Simulation summary

crystal & system & method & remark & shift of the vacuum level by the adsorbate (relative to the adsorbate-free surface) [eV] \\
\hline
hydroxyl-covered monoclinic HfO$_{2}$($\bar{1}$11) with OH densities of 2.3 nm⁻² (terminal) and 2.3 nm⁻² (bridging) & intact adsorbed AlMeCl2, surface coverage 0.76 nm⁻² & r2SCAN on r2SCAN+rVV10 geometries & a bond of the surface opens & 0.42 \\
(0001) surface of β-Si$_{3}$N$_{4}$ with NH$_{2}$ and NH coverages of 6.0 and 6.0 nm⁻² & adsorbed product of the step N-SiCl3* + N2H4 → N-SiCl2(NHNH2)* + HCl (earlier: SiCl4 binds at N-H and loses Cl as HCl), surface coverage 0.67 nm⁻² & r2SCAN on r2SCAN+rVV10 geometries & the product may have lower forms & 0.26 \\
alpha-quartz SiO$_{2}$(0001) bearing 9.7 geminal silanol groups per square nanometer & intact adsorbed iPrOH, surface coverage 0.70 nm⁻² & r2SCAN on r2SCAN+rVV10 geometries & - & -0.21 \\